DFT results

When the reaction O(surface) + H2S(g) → S(surface) + H2O(g) on rearranged form of bare monoclinic HfO2(001), after replacing 0.9 O per nm² by S (1.05 nm² cell) is calculated with r2SCAN+rVV10 (remark: not checked against measurements), the cumulative average reaction energy up to this coverage, starting from zero is -0.37 eV.